Crystal  System  Theory  Remark  ⟨E⟩ − E_VBM of the lowest majority-spin Nb d conduction-band level [eV]  Bottom of the lowest-lying majority-spin niobium d band in the conduction band above the valence-band edge [eV]  top of the lowest Nb d level for majority spin inside the conduction band, VBM-referenced [eV]  Occupancy of the lowest majority-spin Nb d level in the conduction band [%]  Nb site-projected fraction of the lowest majority-channel Nb d-like CB state [%]
MgZnO2 (Pmc21) with Nb on 3.12% of the Zn sites (6.6×10²⁰ cm⁻³)  ordered alloy, periodic array of neutral dopants, at the undoped r2SCAN lattice, no spin-orbit coupling  r²SCAN  not checked against measurements  3.00  2.99  3.03  100  79